With r2SCAN+rVV10, we obtain for wz-AlN with a cation-site Sb concentration of 33.3% (fully relaxed, single Al32Sb16N48 SQS, single domain) (remark: not checked against measurements; the gap is narrow, which makes responses unsure) an elastic stiffness C11 of 245 GPa, an elastic stiffness C12 of 97 GPa, an elastic stiffness C13 of 81 GPa, an elastic stiffness C33 of 263 GPa and an elastic stiffness C44 of 74 GPa. Calculations on OH adlayer on the Al-terminated Al3Ti (110) facet (surface cell area 1.4 nm²) with optB88-vdW//rev-vdW-DF2 (remark: not checked against measurements; lies above a mixture of thinner and denser layers in rev-vdW-DF2) yield a mean formation energy per adsorbate at 2.1 per nm², against H2O(g) and H2(g) of -1.41 eV and a mean formation energy per adsorbate at 4.3 per nm², against H2O(g) and H2(g) of -1.41 eV. With r2SCAN + spin-orbit coupling, we obtain for ullmannite-type PdSbS (r2SCAN lattice parameters and atomic positions) an average Fermi velocity of 4.10 ×10⁵ m/s. With ωB97X-D3(BJ), we obtain for gaseous AlMePh⁻ (singlet, anion of: methyl(phenyl)aluminium) a smallest aluminum–carbon internuclear separation (central atom to ligand) of 2.045 angstrom, a maximum centre-to-ligand Al–C distance of 2.074 angstrom and a C–Al–C angle of 98 °.